Calculations on a Zn atom (with a share of the trapped electrons; neighbours O at 1.98, 2.06 and 2.09 Å; nearest metal Zn at 2.60 Å; 1.67 Å from the defect) at an O vacancy (charge 0; the missing O was bonded to 1 In and 3 Zn; nearest metals Zn at 1.7 Å, Zn at 1.7 Å, Zn at 1.7 Å, In at 2.5 Å and In at 3.4 Å) in amorphous indium zinc oxide with an atomic In:Zn ratio of 1:5 with LAK on r²SCAN geometries (remark: such values missed their lab check; a learned potential made the glass) yield a quadrupole coupling C_Q of ⁶⁷Zn of 15.5 MHz and a field-gradient asymmetry η of 0.56.